RP Sr2ZrO4, (001) film at 0% biaxial strain, space group P42/ncm, the ideal Ruddlesden-Popper cell's axes a ≤ b, single domain at 0 K and fixed strain | LDA (remark: not checked against measurements) | out-of-plane dielectric constant between fields of ±1 MV/cm 14.6 | out-of-plane induced polarization at 1 MV/cm 1.21 μC/cm² | out-of-plane Wst at 1 MV/cm 0.60 J/cm³
amorphous SiO2 with 4.1 OH/nm², reaction O-H* + TiCl4 → O-TiCl3* + HCl at a full inhibitor layer of bis(dimethylamino)dimethylsilane (bound by SiMe2(NMe2)2 + H* → SiC4H12N* + C2H7N; 2.1 per nm²), 1.45 nm² cell, gas at 10 Pa | transition-state theory on HSE06-D3(BJ)//r2SCAN+rVV10 (remark: not checked against measurements; one patch of a glass that a learned potential made; the slab has a lower form; with estimated vibrations) | Arrhenius activation energy of the surface reaction starting from the adsorbed state at 250 °C 0.62 eV | log k (base 10, k in s⁻¹) for the surface reaction from the adsorbed state at 250 °C 7.1 | decadic logarithm of the reverse reaction rate constant, k in s⁻¹, at 250 °C 10.5 | log10 of the probability of reaction per gas-surface collision at 250 °C -4.3
non-crystalline In–Ga–Zn oxide with [In]:[Ga]:[Zn] = 2:1:1, O atom (bonded to 3 In and 1 Zn at 2.07 to 2.35 Å), defect-free, quenched sample 5 | r2SCAN with semicore states (remark: such values missed their lab check; a learned potential made the glass) | NQCC C_Q for ¹⁷O -2.79 MHz
one Al atom replacing Mo in the Mo(110)/a-SiO2/Mo(110) structure with 1.8 added O per nm², in the electrode's outer plane at interface 1, at a site bonded to 6 Mo + 2 O, 8.9×10¹³ per cm² | LAK (remark: one site in one model) | net Bader charge of the Al atom 1.36 e
freestanding (011)-oriented nonpolar Pbcn HfO2 thin film with a thickness of 8 cation layers, indexed on a 4.9 × 5.7 × 5.2 Å cell, bare | HSE06 on r2SCAN+rVV10 geometries (remark: not checked against measurements; the k-mesh can miss a band edge) | ionisation energy (mean of both faces) 8.21 eV | average electron affinity (EA) of the top and bottom surfaces 2.41 eV | calculated band gap (counting any surface states) 5.8 eV
BN [F-43m, no. 216], Be substituting for B, in its lowest form at each charge | r2SCAN (remark: not checked against measurements) | relaxation volume for q = -1, EF at the VBM 2.7 Å^3 | relaxation volume in charge state -1 with the Fermi level at the conduction band minimum 2.2 Å^3 | rate of change of the formation energy with equibiaxial tensile strain in (001), charge -1, Fermi level at the top of the valence band -104 meV/% | rate of change of formation energy with axial tensile strain, stress applied along [110] only, charge -1, electron chemical potential at the valence band maximum -52 meV/%
wurtzite AlN [P63mc], vacancy of Al next to interstitial H, charge +1, spin 3/2, about Cs symmetry, nucleus: N with 4 Al at 1.89 Å, 2.88 Å from the atom with the most spin, mean of 2 alike | DD-PBE0 on HSE06 geometries (remark: a state with opposed spins is lower; the ground state is unsure) | ¹⁴N Fermi contact hyperfine constant 1.22 MHz | ¹⁴N anisotropic hyperfine constant b (A∥ = a + 2b) 0.88 MHz | e²Qq/h (¹⁴N) 0.18 MHz | spin density integrated over the atom's Voronoi cell 0.044 electrons
amorphous In-Ga-Zn oxide (In:Ga:Zn = 2:2:1), O atom (neighbours Ga at 1.84 Å (which has 4 O), Ga at 1.86 Å (4 O), In at 2.27 Å (5 O)), defect-free, quenched sample 6 | r2SCAN ΔSCF (remark: not checked against measurements; a learned potential made the glass) | O 1s XPS binding energy shift vs. the mean over O atoms in the defect-free film 0.22 eV
Si-O bond breaking by H3PO4(aq) plus H3O⁺(aq) in SiO2 modeled as a Si(OSiH3)2F-OSiH3 cluster, 3 further explicit waters, etchant at 1 mol/L, its parts already together, associative path | PBE0-D3(BJ)/SMD//B3LYP-D4 (remark: this method missed its lab check) | G(reactant complex) − G(separated reactants) at 25 °C 20.1 kJ/mol | first transition-state free energy referenced to the reactants at infinite separation (silicon–oxygen bond formation, 25 °C) 57.6 kJ/mol | free energy of intermediate 1 (adduct) at 25 °C with respect to the separated reactants 45.8 kJ/mol | second-intermediate free energy referenced to the free reactants (adduct, 25 °C) 57.6 kJ/mol | relative Gibbs energy of TS3 (Si-O scission, 25 °C, separated reactants = 0) 61.5 kJ/mol | ΔG(separated reactants → product complex) at 25 °C 30.2 kJ/mol
bare Mo(110), reaction Mo(CO)6 → Mo(CO)5* + CO* at a full inhibitor layer of butanal (bound by butanal → C4H7O* + ½ H2; 5.9 per nm²), less one molecule per cell,, 1.54 nm² cell | r2SCAN+rVV10 (remark: not checked against measurements) | transition-state energy relative to the separated reactants 1.30 eV | Ea from the adsorbed state 1.74 eV | inhibitor-induced shift in transition-state energy (inhibited minus uninhibited surface, each at its best site) 6.62 eV | reaction energy before product desorption, relative to the separated reactants -0.62 eV
amorphous In2O3, O atom (bonded to 4 In at 2.13 to 2.37 Å), defect-free, quenched sample 2 | LAK on r2SCAN geometries (remark: such values missed their lab check; a learned potential made the glass) | NQCC C_Q for ¹⁷O 1.03 MHz
GaSb [F-43m, no. 216], intrinsic-type stacking fault on the (111) plane, with 10×10²⁰ free electrons per cm³ | PBEsol on r2SCAN geometries (remark: not checked against measurements) | fault energy per unit area 38.4 mJ/m²
elementary step Zn(C2H5)F* + * → Zn(C2H5)* + F* on W(110) | harmonic transition-state theory on r2SCAN+rVV10//rev-vdW-DF2 (remark: the same calculation in rev-vdW-DF2 missed its lab check on barriers; no saddle, as the path falls straight to the products) | log₁₀(k_−1/s⁻¹), reverse step, per site with θ = 1 for each reacting adsorbate, T = 300 °C 10.4 | log10 of the reactive uptake coefficient per gas-surface collision at T = 300 °C 0.0
Cu2O(100) with 5.6 bridging OH per 100 Å² (model for the native oxide on copper), reaction O-H* + TiCl4 → O-TiCl3* + HCl, 1.43 nm² cell | r2SCAN+rVV10 (remark: other bonds change too) | interatomic distance across the newly formed Ti–O bond in the relaxed product 1.74 Å
interstitial O in amorphous In-Zn-O with an In/Zn atomic ratio of 2/1, at a site where it rests at charge 0 as a peroxide ion, with O bonded to In at 2.18 Å, In at 2.28 Å, In at 2.38 Å, In at 2.59 Å, and O bonded to In at 2.23 Å, In at 2.33 Å, In at 2.49 Å, Fermi level at the conduction band minimum, against ½O2 | DD-PBE0 (remark: a learned potential made the glass; not checked against measurements, and a related check on crystals missed; a single hole may be bound too weakly; one site in one model; a lower form of another sort isn't counted) | formation energy at charge -1 0.51 eV
amorphous Al2O3 with 7.2 OH per nm², bis(ethylbenzene)molybdenum adsorbed on a full inhibitor layer of bis(dimethylamino)dimethylsilane (bound by SiMe2(NMe2)2 + H* → SiC4H12N* + C2H7N; 1.8 per nm²), less one molecule per cell,, 1.11 nm² cell | rev-vdW-DF2//r2SCAN+rVV10 (remark: not checked against measurements; crowded by its periodic images; one patch of a glass that a learned potential made; the slab has a lower form) | molecular E_ads, negative for exothermic adsorption -1.16 eV